DFT results

- MnHfF6 (Fm-3m): r²SCAN (remark: the magnetic order is undecided) net moment 0.6 μB per atom
- Sr3BiO6 (R-3): r²SCAN net moment 0.1 μB per atom
- Ti2CrRh (Fm-3m): r²SCAN net moment 0.2 μB per atom
- hexagonal magnesium boron nitride: r²SCAN+rVV10 net moment 0.0 μB per atom
- CsTaB2O6 (Pmn21): HSE06 net moment 0.0 μB per atom
- Ba3CrSe5 (P6_3/mcm): r²SCAN net moment 0.0 μB per atom
- LaAsSe3 (Pna21): r²SCAN net moment 0.0 μB per atom
- NbNiGe (Pnma): r²SCAN net moment 0.0 μB per atom